DFT results

PBE0-D3(BJ)/SMD//B3LYP-D4 gives the reaction of HF with SiF3(SbH2) in water to give SiF4 and SbH3 (1 M undissociated species in pure water, implicit solvent only) (remark: checked against only a few measurements; the continuum hydrates HF too weakly) a ΔG of reaction (25 °C) of -81.8 kJ/mol.
r2SCAN on HSE06 geometries gives C on O's site next to Ti on Zr's site in monoclinic ZrO2 (space group P21/c) (charge -1, spin 1/2, on the O site with 4 Zr at a mean 2.21 Å, about C1 symmetry, nucleus: Zr with 6 O at 2.04 to 2.30 Å and 1 C at 2.35 Å, 2.35 Å from the atom with the most spin) (remark: hardly checked against measurements for such a metal; this charge is never the stable one; the isotropic part is numerically unsure by about 3 MHz; the isotropic part lacks core polarization; in a test radical the isotropic part was over 25% off the all-electron value) a ⁹¹Zr isotropic hyperfine coupling constant of -68.1 MHz.
DFT-LDA gives a bilayer of GaSe-type Ga2SeTe (Te-Ga-Ga-Se from the bottom) on GaSe-type Ga2SeTe (Se-Ga-Ga-Te from the bottom) in AbbA CbbC stacking (sites lettered from the bottom, anions in capitals) (remark: not checked against measurements) a vacuum-aligned VBM (upper-side vacuum) of -5.485 eV and a CB edge position vs. top vacuum level of -4.439 eV.
B2GP-PLYP-D3(BJ)//ωB97X-D3(BJ) predicts that the gas-phase dissociative electron attachment e⁻ + CrO2(NEtMe)2 → CrO(NEtMe)2⁻ + O (remark: not checked against measurements; the double hybrid and the other functionals disagree) has a thermochemical threshold E_th(0 K) of 5.75 eV.
HSE06-D3(BJ)//r2SCAN+rVV10 gives the reaction Al* + 3 F* + 2 SiH4(g) → Al vacancy + AlH2F(g) + 2 SiH3F(g) at a top Al atom (originally bonded to 6 F) on six-coordinate site of α-AlF3(01-12) (1.92 nm² slab cell) (remark: r2SCAN+rVV10 missed its lab check on which materials etch) an energy change of the overall reaction per etched atom of 6.41 eV.
DD-PBE0 on HSE06 geometries predicts that the Ag_{Zn}-V_{Zn} associate in wurtzite ZnO (space group P6_3mc) (charge -2, spin 1/2, about Cs symmetry, nucleus: O with 4 Zn at 1.95 to 1.98 Å, 4.75 Å from the atom with the most spin, mean of 2 alike) has a ¹⁷O NQCC of 0.53 MHz and an atomic spin population (Voronoi partitioning) of 0.007 electrons.
PBEsol on rescaled r2SCAN geometries gives the pair formed by an off-center F_Mo substitutional defect and an interstitial B atom in Mo (space group Im-3m) (108-site supercell, B–F distance 1.47 Å, no shared host neighbors, B coordinated by 5 Mo and F by 5 Mo) (remark: not checked against measurements; may include binding to the vacancy beside F; the interaction reaches far, so further shells and periodic images may matter) a binding energy E_b (positive values indicate an attractive interaction) of 1.973 eV.
r2SCAN meta-GGA gives a Zn atom (bonded to 4 O; 3.77 Å from the defect) at an O vacancy holding one H (charge +1; as H on metal; the missing O was bonded to 5 Zn; nearest metals Zn at 2.1 Å, Zn at 2.1 Å, Zn at 2.4 Å, Zn at 2.4 Å and Zn at 2.8 Å) in amorphous GaZnO_x (Ga/Zn = 1/5) (remark: not checked against measurements; a learned potential made the glass; without the cell's charged background, about 0.2 eV higher per unit of positive charge; with the core hole its sign may differ) an initial-state Zn 1s binding energy relative to the average for zinc in the defect-free film of -0.26 eV and a defect-induced initial-state shift in the Zn 1s binding energy of the same atom of 0.00 eV.
HSE06-D3(BJ)//r2SCAN+rVV10 gives the etch step (*Ge)2(*GeH)GeH + N2O(g) → (*Ge)2GeH-O-*GeH + N2(g) (N2O inserting O into the Ge-Ge dimer bond) on H-terminated Ge(100)-(2×1) (one H per dimer atom) (A_cell = 1.28 nm²) (remark: its k-points omit Γ, so the gap may be too wide) a vacuum-aligned lowest unoccupied level of the product slab, free of gaseous products of -3.40 eV.
r2SCAN+rVV10 gives bare Co(0001) (0.63 nm² cell) a work function of 5.07 eV.
HSE06 hybrid DFT gives Cd_{Sn} in tetragonal rutile SnO2 (charge +1, spin 3/2, about C1 symmetry, nucleus: Sn with 6 O at 2.01 to 2.11 Å, 2.11 Å from the atom with the most spin, mean of 2 alike) (remark: the isotropic part lacks core polarization) a principal ¹¹⁹Sn hyperfine coupling constant of smallest magnitude of 82.9 MHz, a principal ¹¹⁹Sn hyperfine coupling constant of intermediate magnitude of 84.9 MHz and a largest-magnitude principal value of the ¹¹⁹Sn hyperfine tensor of 89.0 MHz.
HSE06 hybrid DFT predicts that an In atom (bonded to 4 O at 2.06 to 2.49 Å and 1 N at 2.17 Å; bonded to the added N; 6.0 Å into the amorphous InGa3Zn2O8 from the other interface) at an O vacancy with added N (charge 0; spin moment 1 μB; 6.4 Å into the amorphous InGa3Zn2O8 from the interface) in a stack of amorphous HfO2 film on amorphous InGa3Zn2O8 (remark: one small model of the interface) has a q_In (IAO, ground state) of 1.19 e.
r2SCAN+rVV10 gives the reaction SiH2(NHtBu)2 → SiH2(NHtBu)* + NHtBu* (dissociative adsorption) on unpassivated Si(100) with a p(2×2) buckled-dimer reconstruction (A_cell = 1.18 nm²) (remark: not checked against measurements) a reactant adsorption energy (negative if bound) of -1.99 eV, a product energy relative to the isolated reactants of -2.58 eV and an energy of reaction from the separated reactants to the product, minimized over the sites tried of -3.10 eV.
HSE06 hybrid DFT gives Si on Ga's site next to a vacancy of In in InGaZnO4 (space group P2/m) (with its cations ordered, on the In site with 6 O neighbours at a mean 2.19 Å, net spin 2 μB at charge +2 and 1 μB at charge +1) (remark: the same atoms are lower as another defect) a (+2/+1) charge transition level above the VBM of 0.53 eV and a (+2/+1) charge transition level below the CBM of 2.49 eV.
optB88-vdW on rev-vdW-DF2 geometries gives an ordered monolayer of the phosphonic acid C12H27O3P (R-PO(OH)2 → RPO3* + H2, R = dodecyl) on bare Ni(111) (remark: this kind of calculation missed its lab check) a grafting density giving the lowest per-molecule energy (of 3.21, 3.85 and 4.81) of 4.81 molecules/nm².
ωB97X-D3(BJ) gives the vapor-phase oxidative addition (OA) step Pt(CH2CHCH2)2 + HCl → PtH(CH2CHCH2)2Cl (remark: a species has a lower, rearranged form) a d(Cl–H) of the broken bond in the product of 2.77 Å, a Mayer bond index for the cleaved Cl-H bond in the product of 0.00, a r_Pt–Cl (new bond, product geometry) of 2.37 Å, a Mayer bond index for the Pt-Cl bond formed in the product of 0.73, a r_Pt–H (new bond, product geometry) of 1.56 Å and a Mayer bond index for the Pt-H bond formed in the product of 0.82.